First-principles data

Task: estimate the r2SCAN result for Cu at the Σ5 (210)[001] symmetric tilt grain boundary in bcc W (one solute atom per 0.90 nm²) (remark: this method missed its lab check).
Answer: minimum segregation energy over all sites, relative to a substitutional site in bulk W (negative if bound) -1.68 eV